crystal  space group  theory  remark  result
rock-salt YbS  Fm-3m  r²SCAN+rVV10  -  total magnetic moment per atom 0.00 μ_B/atom
SbAsOSe2  P21/c  r²SCAN+D4  -  total magnetic moment per atom 0.00 μ_B/atom
InAu2Y2  P4/mbm  r²SCAN  -  ΔE_f -0.91 eV atom⁻¹
PbNiF8  R-3  r²SCAN+rVV10  -  calculated E_gap 1.61 eV
Lu2Se2ClF  Cmcm  r²SCAN+D4  without LO-TO splitting  highest Γ-point phonon frequency 508 cm^-1
HfRb4S4  I-42m  r²SCAN+rVV10  -  ΔE_f -1.47 eV atom⁻¹
AuKC3  P-3m1  r²SCAN+rVV10  -  total magnetic moment per atom 0.00 μ_B/atom
AlRhLiSi  F-43m  r²SCAN  -  atomic volume 12.7 Å³/atom